Calculated properties

compound, system, theory, remark, result
surface reaction CH₃CH(ads) + O(ads) → CH₃C(ads) + OH(ads) on Rh(211), -, RPBE//rev-vdW-DF2, not checked against measurements, reaction energy (each species adsorbed separately) -0.61 eV
a-Si₃N₄ slab terminated by NH₂ (4.3 nm⁻²) and NH (4.3 nm⁻²), "reaction [C5H7O2]* + MoCp2H2 → H* + [C5H7O2]MoH(C5H5)2 (MoCp2H2 = bis(cyclopentadienyl)dihydridomolybdenum) at a full inhibitor layer of acetylacetone (enol) (bound by Hacac + NH2* → C5H7O2* + NH3; 3.4 per nm²), less one molecule per cell,, 1.16 nm² cell", r²SCAN+rVV10, not checked against measurements; its edge-sharing tetrahedra may be unusually reactive; one patch of a glass that a learned potential made; the slab has a lower form, reaction energy (from the separated reactants to the adsorbed products) 0.13 eV
reaction Ru(C6H6)(chd)* → Ru(chd)* + C6H6* on Al-terminated RuAl(100), "chd: 1,3-cyclohexadiene", RPBE//rev-vdW-DF2, this method puts whole depositions too far uphill, reaction energy (each species adsorbed separately) -1.84 eV
reaction Ru(acac)2(CO)* → Ru(acac)2* + CO* on Ru(0001), acac: acetylacetonate, optB88-vdW//rev-vdW-DF2, this method puts whole depositions too far uphill, reaction energy (each species adsorbed separately) -0.18 eV
pristine amorphous Al₂O₃, "reaction O-[C4H12NSi]* + HfCl4 → O-HfCl3* + [C4H12NSi]Cl* at a full inhibitor layer of (dimethylamino)trimethylsilane (bound by SiMe3(NMe2) → SiC4H12N* + CH3*; 0.9 per nm²), 1.11 nm² cell", rev-vdW-DF2//r²SCAN+rVV10, not checked against measurements; one patch of a glass that a learned potential made, reaction energy (from the separated reactants to the adsorbed products) -1.06 eV
Langmuir–Hinshelwood step Al(CH₃)₃* + MoO₂Br₂* → Al(CH₃)₃Br* + MoO₂Br* on Mo(321), -, RPBE//rev-vdW-DF2, this method puts whole depositions too far uphill, reaction energy (each species adsorbed separately) 0.69 eV
amorphous SiO₂ surface bearing 4.1 OH groups per nm², "reaction O-H* + HfCp2Me2 → O-Hf(C5H5)Me2* + CpH (HfCp2Me2 = bis(cyclopentadienyl)dimethylhafnium), 1.45 nm² cell", rev-vdW-DF2//r²SCAN+rVV10, not checked against measurements; one patch of a glass that a learned potential made; the slab has a lower form, reaction energy (from the separated reactants to the adsorbed products) -0.85 eV; reaction energy (from the separated reactants to the separated products) -0.51 eV; desorption energy of the gaseous product 0.34 eV
reaction Mo((CH3)3CN)(N(CH3)2)2* → Mo((CH3)3CN)(N(CH3)2)* + N(CH3)2* on Si-terminated tetragonal MoSi2(112), -, optB88-vdW//rev-vdW-DF2, this method puts whole depositions too far uphill, reaction energy (each species adsorbed separately) -0.62 eV
Co(cyclo[CCHCHCHCH])(CO)₂* → Co(CO)₂* + cyclo[CCHCHCHCH]* on the Al/Co-terminated CoAl(110) surface, -, rev-vdW-DF2, this method puts whole depositions too far uphill, reaction energy (each species adsorbed separately) 0.66 eV
bare TiN(100) surface, "reaction Ru(dmbd)(CO)3 → Ru(CO)3* + dmbd* (Ru(dmbd)(CO)3 = tricarbonyl(2,3-dimethylbutadiene)ruthenium), 1.16 nm² cell", r²SCAN+rVV10, not checked against measurements, reaction energy (from the separated reactants to the adsorbed products) -2.65 eV
bare W(110), "reaction [C2H5O]* + HfCp2Me2 → Me* + [C2H5O]Hf(C5H5)2Me (HfCp2Me2 = bis(cyclopentadienyl)dimethylhafnium) at a full inhibitor layer of ethanol (bound by EtOH → C2H5O* + ½ H2; 6.7 per nm²), less one molecule per cell,, 1.48 nm² cell", optB88-vdW//r²SCAN+rVV10, not checked against measurements; the reference layer relaxed to a lower form; the separated products may be too high, reaction energy (from the separated reactants to the separated products) 0.33 eV
surface step SiH₄* + Br* ⟶ SiH₃* + HBr* on C54-type TiSi₂(111) terminated by Si, -, RPBE//rev-vdW-DF2, not checked against measurements; a pose with a barely broken bond is lower, reaction energy (each species adsorbed separately) 0.79 eV
otherwise adsorbate-free Si(001)-2×1 at +3.0% in-plane strain, "reaction PH2* → PH* + H* (decomposition of an adsorbed fragment; the group's H moves to a surface Si atom that is two bonds from its site, and its P atom bonds to a surface Si atom that is two bonds from its site) at the two atoms of one dimer (Si-PH2 and Si-H), 2.51 nm² cell", HSE06-D3(BJ)//r²SCAN+rVV10, not checked against measurements; a bare dimer is flat rather than buckled in some state; a structure isn't fully relaxed; its electronic state is in doubt; on this stretched face a flat dimer may be lower, reaction energy -0.25 eV
carbon-depositing step CNH* → NH* + C* on silicon-terminated CoSi₂(111), -, rev-vdW-DF2, not checked against measurements; the surface itself rearranges, reaction energy (each species adsorbed separately) 0.99 eV
Ir(CH₂CHCH₂)(CO)* fragmentation step giving Ir(CH₂CHCH₂)* + CO* on an Ir(211) slab, -, optB88-vdW//rev-vdW-DF2, this method puts whole depositions too far uphill, reaction energy (each species adsorbed separately) -0.21 eV
"I atom transfer from adsorbed AlI₃ to the Al-terminated θ-CuAl₂(001) surface, leaving AlI₂*", -, r²SCAN+rVV10//rev-vdW-DF2, this method puts whole depositions too far uphill, reaction energy (each species adsorbed separately) -0.27 eV